Computed values

We ran rev-vdW-DF2 on a bilayer of WSSe (Se-W-S from the bottom) on WSSe (S-W-Se from the bottom) midway between AbA BcB and AbA CaC stacking (2 GPa out-of-plane compression, bottom-to-top site notation, anions capitalized) (remark: not checked against measurements; sensitive to the choice of valence shells) and found that its total energy (enthalpy under pressure) referenced to AbA BcB stacking is 26.35 meV per unit cell and its vertical separation between the closest atomic planes of neighboring layers is 3.129 Å.